Calculated properties

Formula	Case	Functional	Remark	Result
hydrogenated amorphous silicon carbide (SiC:H) with 42% H (modelled as Si40C44H60)	reaction Si-Si + CH3OH → Si-OCH3 + H-Si of one molecule with one Si-Si bond, mean over 3 typical bonds	r2SCAN+rVV10	barely checked against measurements; the glass is a bond-switching model; probably about 0.2 eV too low, to judge by coupled cluster on molecules; many such bonds gave no path	energy of the transition state with respect to the separated reactants (free molecule and glass) 2.72 eV; transition-state energy above the molecule's lowest state beside the bond 1.63 eV
amorphous SiBCN with 8 at.% H (Si₂₈B₂₄N₅₄C₈H₁₀ model)	reaction B-C + CH3OH → B-OCH3 + H-C of one molecule with one B-C bond, on average for 3 bonds taken as representative	rev-vdW-DF2 on r2SCAN+rVV10 geometries	barely checked against measurements; the glass is a bond-switching model; this glass's gap and easiest reactions may be those of defects; probably about 0.2 eV too low, to judge by coupled cluster on molecules; many such bonds gave no path	energy of the transition state with respect to the separated reactants (free molecule and glass) 1.88 eV
ZnSnO₃ in the amorphous state	reaction Sn-O + H2 → Sn-H + H-O of one molecule with one Sn-O bond, on average for 2 bonds taken as representative	rev-vdW-DF2 on r2SCAN+rVV10 geometries	barely checked against measurements; a learned potential made the glass; probably about 0.2 eV too low, to judge by coupled cluster on molecules; the search is unsure in glasses with a metal; reducing the cations instead may be far more favourable; many such bonds gave no path; the molecule may have easier ways to react; at some sites the attacked bond doesn't fully break	energy of the transition state with respect to the separated reactants (free molecule and glass) 1.81 eV
F-terminated β-Ga₂O₃(010) (11.6 F/nm²)	ligand transfer F* + Al(CH3)3 → CH3* + AlF(CH3)2, which hands CH3 to a top Ga atom (originally bonded to 3 F and 2 O), in-plane supercell area: 1.37 nm2	r2SCAN+rVV10	this method missed its lab check on barriers; a bond has opened before the start, over an unknown barrier; the saddle may be that of another motion; the surface is metastable, as it has a lower form	E_TS relative to the separated reactants -2.18 eV; backward barrier from the adsorbed product state 0.75 eV
porous organosilicate glass (SiCOH) with two methyl groups to three Si (modelled as Si27C18O45H54)	reaction Si-O + CH3OH → Si-OCH3 + H-O of one molecule with one Si-O bond, at one 1.61 Å bond picked as typical, with the attacked Si bonded to 4 O, and the leaving O to 2 Si at an angle of 143° to the bond	PBE0-D3(BJ) on r2SCAN+rVV10 geometries	barely checked against measurements; the glass is a bond-switching model; probably about 0.2 eV too low, to judge by coupled cluster on molecules; the highest of 2 saddles	energy of the transition state with respect to the separated reactants (free molecule and glass) 1.33 eV; transition-state energy above the molecule's lowest state beside the bond 1.81 eV
P-doped amorphous SiO2 (PSG) with eight Si atoms for every P atom (simulation cell Si₃₂P₄O₇₄)	reaction P=O + H2 → P(H)-OH of one molecule with one P=O bond, attack on P at one representative 1.45 Å double bond whose O is attached to 1 P, with P–O distances of 1.45, 1.57, 1.58 and 1.58 Å around the attacked atom	PBE0-D3(BJ) on r2SCAN+rVV10 geometries	barely checked against measurements; the glass is a bond-switching model; probably about 0.2 eV too low, to judge by coupled cluster on molecules	energy of the transition state with respect to the separated reactants (free molecule and glass) 2.11 eV; transition-state energy above the molecule's lowest state beside the bond 2.24 eV
β-phase Si₃N₄ (0001) surface functionalized with OH at 6.0 groups/nm² and NH at 6.0 groups/nm²	etch step (*N)2(*NH)Si(OH) + HF(g) + NH3(g) → (*N)(*NH)SiF(OH) + *NH + NH3(g) (HF breaking the Si-N back bond (to *N), with NH3 as the proton's relay), lateral cell size: 1.50 nm²	HSE06-D3(BJ)//r2SCAN+rVV10 with a ωB97M-V cluster correction	r2SCAN+rVV10 missed its lab check on barriers; a higher saddle may lie on the way; the saddle covers only a later part of the step; the surface is metastable, as it has a lower form	E_TS (relative to separated reactants) 0.16 eV
Ta₃N₅ in the amorphous state	reaction Ta-N + H2 → Ta-H + H-N of one molecule with one Ta-N bond, single 2.2 Å bond chosen for low E_TS, 6 N around the attacked Ta and 4 Ta around the leaving N, whose other bonds make 96°, 98° and 160° with this one	PBE0-D3(BJ) on r2SCAN+rVV10 geometries	barely checked against measurements; a learned potential made the glass; probably about 0.2 eV too low, to judge by coupled cluster on molecules; the search is unsure in glasses with a metal; the attacked bond doesn't fully break	energy of the transition state with respect to the separated reactants (free molecule and glass) 0.65 eV; transition-state energy above the molecule's lowest state beside the bond 0.39 eV
amorphous Si:H at 10 at.% H concentration (cell composition H₁₂Si₁₀₈)	reaction Si-H + HBr → Si-Br + H2 of one molecule with one Si-H bond, at a 1.5 Å bond chosen as representative, where the Si under attack has one H neighbor at 1.50 Å and three Si at 2.33, 2.35 and 2.48 Å, and the leaving H is bound to 1 Si	rev-vdW-DF2 on r2SCAN+rVV10 geometries	barely checked against measurements; a learned potential made the glass; some cells of the glass have a lower form; probably about 0.2 eV too low, to judge by coupled cluster on molecules	energy of the transition state with respect to the separated reactants (free molecule and glass) 1.00 eV
GeSe in the amorphous state	reaction Ge-Ge + NH3 → Ge-NH2 + H-Ge of one molecule with one Ge-Ge bond, on average for 3 bonds taken as representative	PBE0-D3(BJ) on r2SCAN+rVV10 geometries	barely checked against measurements; a learned potential made the glass; probably about 0.2 eV too low, to judge by coupled cluster on molecules; many such bonds gave no path; at some sites the attacked bond doesn't fully break; at some sites it includes a lasting rearrangement of the glass	energy of the transition state with respect to the separated reactants (free molecule and glass) 2.35 eV
a-Al₂O₃ surface, no adsorbates	ligand transfer O* + NbCl5 → O-NbCl4* + Cl*, which hands Cl to a top Al atom (originally bonded to 3 O), in-plane supercell area: 1.11 nm2	r2SCAN+rVV10	not checked against measurements; a higher saddle may lie on the way; one patch of a glass that a learned potential made	E_TS relative to the separated reactants -1.97 eV; E_b,rev 0.34 eV
Hf₂Si₂O₅N₂ in the amorphous state	reaction Hf-N + HCl → Hf-Cl + H-N of one molecule with one Hf-N bond, search over bonds of this kind, lowest result	PBE0-D3(BJ) on r2SCAN+rVV10 geometries	barely checked against measurements; a learned potential made the glass; probably about 0.2 eV too low, to judge by coupled cluster on molecules; the search is unsure in glasses with a metal; the molecule may have easier ways to react; the attacked bond doesn't fully break	energy of the transition state with respect to the separated reactants (free molecule and glass) 0.74 eV
H-terminated Ge(111) with one H per top-layer Ge atom	etch step (*Ge)GeI3 + I(g) → *Ge• + GeI4(g) (I• breaking the last Ge-Ge back bond), in-plane supercell area: 1.25 nm2	RPBE//r2SCAN+rVV10	r2SCAN+rVV10 missed its lab check on barriers; a barrierless path may exist; other bonds change too; semilocal DFT tends to lower or remove radicals' barriers; without the halogen atom's spin-orbit coupling	E_TS relative to the separated reactants 0.50 eV
SrTiO₃ in the amorphous state	reaction Sr-O + NH3 → Sr-NH2 + H-O of one molecule with one Sr-O bond, at one 2.54 Å bond chosen for a low-lying TS, where the attacked Sr has 6 O neighbors and the leaving O has 1 Ti and 3 Sr, at 98°, 109° and 133° to the bond	rev-vdW-DF2 on r2SCAN+rVV10 geometries	barely checked against measurements; a learned potential made the glass; other bonds change too; probably about 0.2 eV too low, to judge by coupled cluster on molecules; the search is unsure in glasses with a metal; the attacked bond doesn't fully break	energy of the transition state with respect to the separated reactants (free molecule and glass) 0.35 eV; transition-state energy above the molecule's lowest state beside the bond 0.54 eV
silicon-rich hydrogenated amorphous silicon nitride (SiN:H) with 13% H (modelled as Si52N56H16)	reaction Si-Si + NH3 → Si-NH2 + H-Si of one molecule with one Si-Si bond, at one 2.43 Å bond picked for a low transition state, with the attacked Si bonded to 3 N and 1 Si, and the leaving Si to 1 H, 2 N and 1 Si at angles of 106°, 110° and 117° to the bond	rev-vdW-DF2 on r2SCAN+rVV10 geometries	barely checked against measurements; the glass is a bond-switching model; other bonds change too; probably about 0.2 eV too low, to judge by coupled cluster on molecules; the highest of 2 saddles; leaves out any barrier to the bond's final parting; a higher saddle may lie on the way	energy of the transition state with respect to the separated reactants (free molecule and glass) 1.17 eV; transition-state energy above the molecule's lowest state beside the bond 1.52 eV
silanol-terminated SiO₂(101) in the α-cristobalite structure, α_OH = 4.9 OH/nm² (single silanols only)	reaction O-Ni(dmamp)* + H2O → O-Ni(OH)* + Hdmamp (co-reactant's ligand exchange; following O-H* + Ni(dmamp)2 → O-Ni(dmamp)* + Hdmamp; the grafted Ni is bonded to one O and one OH of the surface; dmamp = 1-dimethylamino-2-methyl-2-propoxo), 1.63 nm² simulation cell	ωB97M-V//r2SCAN+rVV10	r2SCAN+rVV10 missed its lab check on barriers; a lower path may exist; a spin crossing wasn't calculated; its electronic state is in doubt; the reference surface isn't in its lowest form; the reference surface relaxed to a lower form	TS energy vs. separated reactants 0.14 eV
amorphous HfSiO4	reaction Hf-O + CH3OH → Hf-OCH3 + H-O of one molecule with one Hf-O bond, at one 2.19 Å bond picked as typical, with the attacked Hf bonded to 7 O, and the leaving O to 1 Si and 2 Hf at angles of 87° and 136° to the bond	rev-vdW-DF2 on r2SCAN+rVV10 geometries	barely checked against measurements; a learned potential made the glass; other bonds change too; probably about 0.2 eV too low, to judge by coupled cluster on molecules; the search is unsure in glasses with a metal; the attacked bond doesn't fully break	energy of the transition state with respect to the separated reactants (free molecule and glass) 1.98 eV
La₂Si₂O₇ in the amorphous state	reaction Si-O + H2 → Si-H + H-O of one molecule with one Si-O bond, on average for 3 bonds taken as representative	r2SCAN+rVV10	barely checked against measurements; a learned potential made the glass; probably about 0.2 eV too low, to judge by coupled cluster on molecules; the search is unsure in glasses with a metal; at some sites the attacked bond doesn't fully break	energy of the transition state with respect to the separated reactants (free molecule and glass) 2.51 eV
OSG network (SiCOH) of composition Si₂₂C₂₂O₃₃H₆₆ with as many CH3 groups as silicon atoms	reaction Si-CH3 + HBr → Si-Br + CH4 of one molecule with one Si-CH3 bond, single typical bond, r = 1.84 Å, target Si (O 1.63, O 1.63, O 1.63, C 1.84 Å), departing C (3 H, 1 Si, at 111°, 111°, 111° to the bond)	r2SCAN+rVV10	barely checked against measurements; the glass is a bond-switching model; probably about 0.2 eV too low, to judge by coupled cluster on molecules	energy of the transition state with respect to the separated reactants (free molecule and glass) 1.58 eV; transition-state energy above the molecule's lowest state beside the bond 1.72 eV
HfAl₂O₅ in the amorphous state	reaction Hf-O + NH3 → Hf-NH2 + H-O of one molecule with one Hf-O bond, one representative bond of length 2.12 Å between the attacked Hf (bound to 6 O) and the departing O (bound to 2 Al and 1 Hf, at 117° and 132° to the bond)	PBE0-D3(BJ) on r2SCAN+rVV10 geometries	barely checked against measurements; a learned potential made the glass; other bonds change too; probably about 0.2 eV too low, to judge by coupled cluster on molecules; the search is unsure in glasses with a metal; the attacked bond doesn't fully break	energy of the transition state with respect to the separated reactants (free molecule and glass) 2.29 eV
hydrogen-free silicon oxycarbide glass with 9 atomic percent carbon (simulated as Si₄₂C₁₀O₆₄)	reaction Si-C + CH3OH → Si-OCH3 + H-C of one molecule with one Si-C bond, one 2.05 Å bond chosen for a low-energy saddle point, first shell 2 O + 2 C around the attacked Si and 4 Si around the leaving C, whose remaining bonds make angles of 100°, 101° and 113° with that bond	r2SCAN on r2SCAN+rVV10 geometries	barely checked against measurements; the glass is a bond-switching model; probably about 0.2 eV too low, to judge by coupled cluster on molecules	energy of the transition state with respect to the separated reactants (free molecule and glass) 0.60 eV; transition-state energy above the molecule's lowest state beside the bond 0.81 eV
SiOₓ (amorphous, x = 1.75, cell formula Si₄₀O₇₀)	reaction Si-O + H2 → Si-H + H-O of one molecule with one Si-O bond, attack at the Si of one SiO4 unit, 1.63 Å bond picked for low final-state energy, leaving O shared by 2 Si with a bridging angle of 139°	PBE0-D3(BJ) on r2SCAN+rVV10 geometries	barely checked against measurements; the glass is a bond-switching model; probably about 0.2 eV too low, to judge by coupled cluster on molecules	energy of the transition state with respect to the separated reactants (free molecule and glass) 2.25 eV; transition-state energy above the molecule's lowest state beside the bond 2.37 eV
borophosphosilicate glass with a 3:2:14 molar ratio of boron to phosphorus to silicon (model composition Si₂₈B₆P₄O₇₅)	reaction Si-O + HCl → Si-Cl + H-O of one molecule with one Si-O bond, single typical site: bond length 1.61 Å, Si under attack with 4 O neighbors, departing O with 2 Si neighbors and a bond angle of 147°	r2SCAN on r2SCAN+rVV10 geometries	barely checked against measurements; the glass is a bond-switching model; probably about 0.2 eV too low, to judge by coupled cluster on molecules; the highest of 2 saddles	energy of the transition state with respect to the separated reactants (free molecule and glass) 1.81 eV; transition-state energy above the molecule's lowest state beside the bond 1.96 eV
OSG network (SiCOH) of composition Si₃₂C₁₆O₄₈H₃₂ whose bridging units are 25% CH₂	reaction Si-O + CH3OH → Si-OCH3 + H-O of one molecule with one Si-O bond, scissile bond of 1.64 Å chosen to give a low-energy transition structure, attacked Si center bearing 3 O and 1 C, departing O 2-fold coordinated by Si with a bond angle of 131°	r2SCAN on r2SCAN+rVV10 geometries	barely checked against measurements; the glass is a bond-switching model; probably about 0.2 eV too low, to judge by coupled cluster on molecules; the highest of 2 saddles	energy of the transition state with respect to the separated reactants (free molecule and glass) 1.16 eV; transition-state energy above the molecule's lowest state beside the bond 1.47 eV
As₂Se₃ in the amorphous state	reaction Se-Se + H2O → Se-OH + H-Se of one molecule with one Se-Se bond, at one 2.46 Å bond picked for a low transition state, with the attacked Se bonded to 1 As and 1 Se, and the leaving Se to 1 As and 1 Se at an angle of 80° to the bond	r2SCAN+rVV10	barely checked against measurements; a learned potential made the glass; probably about 0.2 eV too low, to judge by coupled cluster on molecules	energy of the transition state with respect to the separated reactants (free molecule and glass) 1.15 eV; transition-state energy above the molecule's lowest state beside the bond 1.38 eV
MgSiO₃ in the amorphous state	reaction Mg-O + H2 → Mg-H + H-O of one molecule with one Mg-O bond, on average for 3 bonds taken as representative	PBE0-D3(BJ) on r2SCAN+rVV10 geometries	barely checked against measurements; a learned potential made the glass; probably about 0.2 eV too low, to judge by coupled cluster on molecules; the search is unsure in glasses with a metal; many such bonds gave no path; at some sites the attacked bond doesn't fully break; at some sites a higher saddle may lie on the way	energy of the transition state with respect to the separated reactants (free molecule and glass) 2.14 eV
amorphous GeS2	reaction Ge-S + H2 → Ge-H + H-S of one molecule with one Ge-S bond, at one 2.26 Å bond picked as typical, with the attacked Ge bonded to 4 S, and the leaving S to 2 Ge at an angle of 83° to the bond	rev-vdW-DF2 on r2SCAN+rVV10 geometries	barely checked against measurements; a learned potential made the glass; probably about 0.2 eV too low, to judge by coupled cluster on molecules	energy of the transition state with respect to the separated reactants (free molecule and glass) 1.91 eV; transition-state energy above the molecule's lowest state beside the bond 1.96 eV
amorphous SiO₂ (OH/Si = 1/6, modeled as Si₃₆O₇₅H₆)	reaction Si-OH + HBr → Si-Br + H2O of one molecule with one Si-OH bond, search over bonds of this kind, lowest result	r2SCAN+rVV10	barely checked against measurements; the glass is a bond-switching model; probably about 0.2 eV too low, to judge by coupled cluster on molecules	energy of the transition state with respect to the separated reactants (free molecule and glass) 0.59 eV
InGaZnO₄ in the amorphous state	reaction Zn-O + H2 → Zn-H + H-O of one molecule with one Zn-O bond, at one 2.05 Å bond chosen for a low-lying TS, where the attacked Zn has 4 O neighbors and the leaving O has 2 Ga and 2 Zn, at 99°, 113° and 126° to the bond	r2SCAN on r2SCAN+rVV10 geometries	barely checked against measurements; a learned potential made the glass; other bonds change too; probably about 0.2 eV too low, to judge by coupled cluster on molecules; the search is unsure in glasses with a metal; reducing the cations instead may be far more favourable	energy of the transition state with respect to the separated reactants (free molecule and glass) 0.95 eV; transition-state energy above the molecule's lowest state beside the bond 0.92 eV
amorphous WO3	reaction W-O + HCl → W-Cl + H-O of one molecule with one W-O bond, lowest found in a search over such bonds	r2SCAN on r2SCAN+rVV10 geometries	barely checked against measurements; a learned potential made the glass; its cells are open ones, with large voids; probably about 0.2 eV too low, to judge by coupled cluster on molecules; the search is unsure in glasses with a metal; the molecule may have easier ways to react; the attacked bond doesn't fully break	energy of the transition state with respect to the separated reactants (free molecule and glass) 0.02 eV
SiOₓ (amorphous, x = 1.5, cell formula Si₄₄O₆₆)	reaction Si-O + H2 → Si-H + H-O of one molecule with one Si-O bond, one reaction site chosen for its low-lying saddle point, scissile bond 1.66 Å, target Si with a first shell of 3 O and 1 Si, leaving O shared by 2 Si at an angle of 121°	rev-vdW-DF2 on r2SCAN+rVV10 geometries	barely checked against measurements; the glass is a bond-switching model; probably about 0.2 eV too low, to judge by coupled cluster on molecules	energy of the transition state with respect to the separated reactants (free molecule and glass) 1.98 eV; transition-state energy above the molecule's lowest state beside the bond 2.02 eV
a-Si₂N₂O (1.7 NH₂ nm⁻², 3.4 OH nm⁻², 3.4 NH nm⁻²)	etch step (*N)(*O)2Si(NH2) + HF(g) + NH3(g) → (*N)(*O)SiF(NH2) + *OH + NH3(g) (HF breaking the Si-O back bond, with NH3 as the proton's relay), cleavage of the 1.63 Å bond of the Si initially coordinated by O at 1.63 and 1.64 Å and N at 1.71 and 1.72 Å, cell area 1.18 nm²	rev-vdW-DF2//r2SCAN+rVV10	r2SCAN+rVV10 missed its lab check on barriers; a higher saddle may lie on the way; its edge-sharing tetrahedra may be unusually reactive; one patch of a glass that a learned potential made; one site of one small amorphous model; the saddle covers only a later part of the step; the surface is metastable, as it has a lower form	E_TS (relative to separated reactants) -0.50 eV